First-principles data

r2SCAN meta-GGA gives Fe8B3C (No. 89) (remark: without LO-TO splitting) a highest zone-center phonon of 579 cm⁻¹.
SevenNet-0 (machine-learned potential) gives W3Hg (No. 223) (on the lattice of Ta3Hg) (remark: without LO-TO splitting) a highest zone-center phonon of 171 cm⁻¹.
r2SCAN+D3(BJ)-ATM predicts that pyrochlore Lu2Ti2O7 (Fd-3m) (+1% biaxial strain in the (001) plane) (remark: without LO-TO splitting) has a highest zone-center phonon of 801 cm⁻¹.
AM05 predicts that Mg2AuGaSe4 (No. 121) (remark: without LO-TO splitting) has a highest zone-center phonon of 285 cm⁻¹.